Simulation summary

Ga₂Ir₃Ta (space group P4/mmm, tetragonal), at 5 GPa by DFT-r2SCAN → C44 139.2 GPa, Poisson's ratio νH in the Hill approximation 0.308, polycrystalline longitudinal elastic wave velocity vl 5.139 km/s, polycrystalline transverse sound velocity 2.706 km/s, Debye temperature ΘD from the average sound velocity 372.1 K
Cu₂La₂Se₅ (space group P4₂/m, tetragonal) by MACE-MPA-0 (machine-learned potential) → C44 7.89 GPa, Poisson's ratio νH in the Hill approximation 0.400, polycrystalline longitudinal elastic wave velocity vl 3.500 km/s, polycrystalline transverse sound velocity 1.427 km/s, Debye temperature ΘD from the average sound velocity 164.0 K
MnNbTa (space group P3m1, trigonal), on the lattice of TiTaNb by MACE-MPA-0 (machine-learned potential) → C44 39.90 GPa, Poisson's ratio νH in the Hill approximation 0.256, polycrystalline longitudinal elastic wave velocity vl 2.915 km/s, polycrystalline transverse sound velocity 1.670 km/s, Debye temperature ΘD from the average sound velocity 211.5 K
Al₈Mo₄U (space group I4/mmm, tetragonal) by MACE-MPA-0 (machine-learned potential) → C44 48.50 GPa, Poisson's ratio νH in the Hill approximation 0.281, polycrystalline longitudinal elastic wave velocity vl 5.661 km/s, polycrystalline transverse sound velocity 3.127 km/s, Debye temperature ΘD from the average sound velocity 403.3 K
CMgSc₂Sn (space group P4/mmm, tetragonal) by MACE-MPA-0 (machine-learned potential) → C44 73.51 GPa, Poisson's ratio νH in the Hill approximation 0.193, polycrystalline longitudinal elastic wave velocity vl 6.297 km/s, polycrystalline transverse sound velocity 3.883 km/s, Debye temperature ΘD from the average sound velocity 487.8 K
Au₄Cu₃Zn (space group I4/mmm, tetragonal) by MACE-MPA-0 (machine-learned potential) → C44 59.73 GPa, Poisson's ratio νH in the Hill approximation 0.399, polycrystalline longitudinal elastic wave velocity vl 3.391 km/s, polycrystalline transverse sound velocity 1.388 km/s, Debye temperature ΘD from the average sound velocity 188.4 K
Ni₂O₆Sr (space group P3̄1m, trigonal), on the lattice of SrPt2O6 by DFT-r2SCAN → C44 27.92 GPa, maximum local spin moment 0.287 μ_B
CuTlTe2 (space group P-4m2) by PBEsol+D3(BJ) → C44 23.67 GPa, Poisson's ratio νH in the Hill approximation 0.357, polycrystalline longitudinal elastic wave velocity vl 3.172 km/s, polycrystalline transverse sound velocity 1.494 km/s, Debye temperature ΘD from the average sound velocity 162.3 K
GaNiPdTi (space group F4̄3m, cubic) by vdW-DF3-opt1 → C44 67.01 GPa, Poisson's ratio νH in the Hill approximation 0.428
Sc₃Sn (space group Pm3̄m, cubic) by DFT-r2SCAN → C44 41.14 GPa, Poisson's ratio νH in the Hill approximation 0.308, polycrystalline longitudinal elastic wave velocity vl 4.824 km/s, polycrystalline transverse sound velocity 2.542 km/s, Debye temperature ΘD from the average sound velocity 297.6 K
B₂CLa (space group R3̄m, rhombohedral) by MACE-MPA-0 (machine-learned potential) → C44 53.51 GPa, Poisson's ratio νH in the Hill approximation 0.270, polycrystalline longitudinal elastic wave velocity vl 6.801 km/s, polycrystalline transverse sound velocity 3.820 km/s, Debye temperature ΘD from the average sound velocity 541.0 K
Al₂FeIr₂MnTi₂ (space group P4̄m2, tetragonal) by PET-OMat-S (machine-learned potential) → C44 110.8 GPa, Poisson's ratio νH in the Hill approximation 0.283, polycrystalline longitudinal elastic wave velocity vl 5.873 km/s, polycrystalline transverse sound velocity 3.233 km/s, Debye temperature ΘD from the average sound velocity 450.4 K
GeLuZn (space group P6₃/mmc, hexagonal) by SevenNet-l3i5 (machine-learned potential) → C44 29.01 GPa, Poisson's ratio νH in the Hill approximation 0.331, polycrystalline longitudinal elastic wave velocity vl 3.487 km/s, polycrystalline transverse sound velocity 1.754 km/s, Debye temperature ΘD from the average sound velocity 217.9 K
AgIn₃Sb₂Te₂ (space group P4̄m2, tetragonal) by vdW-DF-C09 → C44 22.45 GPa, Poisson's ratio νH in the Hill approximation 0.335, polycrystalline longitudinal elastic wave velocity vl 3.383 km/s, polycrystalline transverse sound velocity 1.687 km/s, Debye temperature ΘD from the average sound velocity 172.8 K
Ge₄Ir₂Pt (space group R3̄m, rhombohedral) by MACE-MPA-0 (machine-learned potential) → C44 51.97 GPa, Poisson's ratio νH in the Hill approximation 0.384, polycrystalline longitudinal elastic wave velocity vl 4.115 km/s, polycrystalline transverse sound velocity 1.784 km/s, Debye temperature ΘD from the average sound velocity 232.2 K
AuCuP₂Sr₂ (space group P6̄m2, hexagonal) by DFT-HSE06 → C44 37.64 GPa, Poisson's ratio νH in the Hill approximation 0.232, polycrystalline longitudinal elastic wave velocity vl 4.534 km/s, polycrystalline transverse sound velocity 2.678 km/s, Debye temperature ΘD from the average sound velocity 314.7 K
AsCCo₂Cr₄ (space group P3̄m1, trigonal) by PET-OMat-S (machine-learned potential) → C44 70.55 GPa, Poisson's ratio νH in the Hill approximation 0.364, polycrystalline longitudinal elastic wave velocity vl 5.979 km/s, polycrystalline transverse sound velocity 2.761 km/s, Debye temperature ΘD from the average sound velocity 413.2 K
ordered Cd₀.₂₅Hg₀.₇₅Te (space group R3m, rhombohedral) by vdW-DF2 → C44 8.03 GPa, Poisson's ratio νH in the Hill approximation 0.344, polycrystalline longitudinal elastic wave velocity vl 2.501 km/s, polycrystalline transverse sound velocity 1.218 km/s, Debye temperature ΘD from the average sound velocity 118.5 K
NbV4Pd5 (space group P4/mmm) by PET-OMat-S (machine-learned potential) → C44 110.9 GPa, Poisson's ratio νH in the Hill approximation 0.292, polycrystalline longitudinal elastic wave velocity vl 5.694 km/s, polycrystalline transverse sound velocity 3.086 km/s, Debye temperature ΘD from the average sound velocity 418.9 K
Zr2V2C3 (space group R3m) by PET-OMAD-S (machine-learned potential) → C44 23.30 GPa, Poisson's ratio νH in the Hill approximation 0.359, polycrystalline longitudinal elastic wave velocity vl 6.380 km/s, polycrystalline transverse sound velocity 2.996 km/s, Debye temperature ΘD from the average sound velocity 439.6 K
At₃P (space group R3̄, rhombohedral) by PET-MAD-S 1.6+D3(BJ) (machine-learned potential) (remark: doubtful: it relaxed to a cell whose proportions differ from the given one's by over 8%) → C44 4.95 GPa, Poisson's ratio νH in the Hill approximation 0.213
FeGe₂Ti₂ (space group P4/mbm, tetragonal) by SevenNet-0 (machine-learned potential) → C44 63.46 GPa, Poisson's ratio νH in the Hill approximation 0.383
Ca₆IrO (space group P3̄1m, trigonal) by DFT-HSE06 → C44 5.51 GPa, Poisson's ratio νH in the Hill approximation 0.337, polycrystalline longitudinal elastic wave velocity vl 3.417 km/s, polycrystalline transverse sound velocity 1.696 km/s, Debye temperature ΘD from the average sound velocity 177.7 K
Ir₃MoZr₄ (space group I4/mmm, tetragonal) by PET-OMat-S (machine-learned potential) → C44 57.24 GPa, Poisson's ratio νH in the Hill approximation 0.358, polycrystalline longitudinal elastic wave velocity vl 4.659 km/s, polycrystalline transverse sound velocity 2.193 km/s, Debye temperature ΘD from the average sound velocity 280.3 K
CrHfN₇Nb₅ (space group I4mm, tetragonal) by MACE-MPA-0 (machine-learned potential) → C44 26.82 GPa, Poisson's ratio νH in the Hill approximation 0.383
ordered TiW₀.₅Mo₀.₅Co₄ (space group P3m1, trigonal) by EAM (force field) → C44 49.87 GPa, Poisson's ratio νH in the Hill approximation 0.337, polycrystalline longitudinal elastic wave velocity vl 5.352 km/s, polycrystalline transverse sound velocity 2.654 km/s, Debye temperature ΘD from the average sound velocity 377.4 K
BaY2O2 (space group I4/mmm) by SevenNet-l3i5 (machine-learned potential) (remark: doubtful: it relaxed to a cell whose proportions differ from the given one's by over 8%) → C44 25.24 GPa, Poisson's ratio νH in the Hill approximation 0.316, polycrystalline longitudinal elastic wave velocity vl 5.574 km/s, polycrystalline transverse sound velocity 2.894 km/s, Debye temperature ΘD from the average sound velocity 317.7 K
Co₄Fe₄Mn (space group I4/mmm, tetragonal) by MACE-MPA-0 (machine-learned potential) → C44 107.2 GPa, Poisson's ratio νH in the Hill approximation 0.319, polycrystalline longitudinal elastic wave velocity vl 4.844 km/s, polycrystalline transverse sound velocity 2.496 km/s, Debye temperature ΘD from the average sound velocity 369.1 K
Fe4Ir2GaSn (space group P-4m2) by PET-OMat-S (machine-learned potential) → C44 100.9 GPa, Poisson's ratio νH in the Hill approximation 0.360, polycrystalline longitudinal elastic wave velocity vl 4.589 km/s, polycrystalline transverse sound velocity 2.148 km/s, Debye temperature ΘD from the average sound velocity 299.7 K
Mg2LaTaO6 (space group R-3) by SevenNet-l3i5 (machine-learned potential) → C44 62.67 GPa, Poisson's ratio νH in the Hill approximation 0.289, polycrystalline longitudinal elastic wave velocity vl 6.289 km/s, polycrystalline transverse sound velocity 3.426 km/s, Debye temperature ΘD from the average sound velocity 482.1 K
CaCoNiSi₂ (space group P4₂/mmc, tetragonal) by MACE-MPA-0 (machine-learned potential) → C44 62.59 GPa, Poisson's ratio νH in the Hill approximation 0.256, polycrystalline longitudinal elastic wave velocity vl 6.114 km/s, polycrystalline transverse sound velocity 3.503 km/s, Debye temperature ΘD from the average sound velocity 467.3 K
ordered AgIn₀.₅Ga₀.₅S₂ (space group P3̄m1, trigonal) by SevenNet-0 (machine-learned potential) → C44 2.40 GPa, Poisson's ratio νH in the Hill approximation 0.403